Computed values

According to ωB97M-V/SMD//B3LYP-D4 with 12 explicit outer waters, the aqueous equilibrium [VO2(OH)2]⁻ ⇌ [VO3(OH)]²⁻ + H⁺ (remark: this method missed its lab check; the method's mean absolute error on like measurements is 1.6 log units) has a dissociation constant (pKa, 25 °C) of 8.1 and a standard Gibbs free energy change for the reaction at 25 °C of 46.4 kJ/mol. At the ωB97M-V/C-PCM//B3LYP-D4 with no outer waters and a literature proton hydration energy level, the solution-phase equilibrium [NbF5(OH)]⁻ ⇄ [NbOF5]²⁻ + H⁺ (solvent: water) (remark: the same calculation in ωB97M-V/SMD missed its lab check) shows a dissociation constant (pKa, 25 °C) of 4.2. At the ωB97M-V/SMD//B3LYP-D4 with 12 explicit outer waters level, the acid dissociation equilibrium [Co(C3H4N2)(H2O)5]³⁺ ⇌ [Co(C3H4N2)(OH)(H2O)4]²⁺ + H⁺ in water (ligand, in any protonation state: pyrazole) (remark: this method missed its lab check; the method's mean absolute error on like measurements is 1.6 log units) shows a dissociation constant (pKa, 25 °C) of 0.3 and a standard Gibbs free energy change for the reaction at 25 °C of 1.6 kJ/mol. According to PBE0-D3(BJ)/SMD//B3LYP-D4 with 12 explicit outer waters, the acid dissociation equilibrium [Ru(C2H7NO)(H2O)4]³⁺ ⇌ [Ru(C2H6NO)(H2O)4]²⁺ + H⁺ in water (ligand, in any protonation state: ethanolamine) (remark: the same calculation in ωB97M-V/SMD missed its lab check; the method's mean absolute error on like measurements is 2.2 log units) has a dissociation constant (pKa, 25 °C) of -3.0.